Computed values

Crystal & Space group & System & Theory & Volume [Å3/atom] \\
\hline
C15H30InN3O3S3 & #2 & at 1.5 GPa & r²SCAN+D3(BJ) & 8.8 \\